First-principles data

Calculations on Y2Rh4Al3Ga in Amm2 with DFT (LDA) (remark: doubtful: it includes the strain energy of another functional's geometry) yield a formation energy referenced to the I4/mmm phases of YRh2Ga2 and YRh2Al2 of -5.701 meV/atom.